Within PET-OMat-S (machine-learned potential), NiCuAl2 (P4mm, tetragonal) (remark: without LO-TO splitting) is found to have a highest-frequency Γ mode without LO–TO splitting of 354 cm^-1.
Within PBEsol, ordered Ba0.25Sr0.75F2 (R-3m, rhombohedral) (+0.5% biaxial strain in the (0001) plane) (remark: doubtful) is found to have a hole effective mass (harmonic mean over directions) of 2.916 m0.
KLaSn2O6 (P4/mmm, tetragonal) was studied in PBE, where its calculated density equals 6.128 g/cc, its mean NN distance equals 2.210 Å, its unit-cell edge length a equals 4.095 Å, its lattice parameter c equals 8.263 Å and its average of the 12 shortest interatomic distances from the K site equals 3.041 Å.
Within r2SCAN, ThPt2Ge2 (P4/nmm) is found to have a V/N of 19.1 Å^3/atom.
Within PBE+D3(BJ), Cu3Al5 (Pmm2, orthorhombic) (-2.25% uniaxial strain along [001], other dimensions held) is found to have a mean density of states in a window of roughly ±0.2 eV centred on EF of 0.333 states/eV per atom.
Co5Cu (P-3m1, trigonal) was studied in RPBE, where its magnetic moment per atom equals 1.37 μB per atom.
ordered Ta3.5Nb0.5CN (Pm, monoclinic) was studied in r2SCAN, where its distance from carbon to the closest atom in its first coordination shell equals 2.180 Å and its distance from carbon to the furthest atom in its first coordination sphere equals 2.186 Å.
Al5GaN6 (P4/mmm) was studied in PBEsol, where its V/N equals 8.5 Å^3/atom.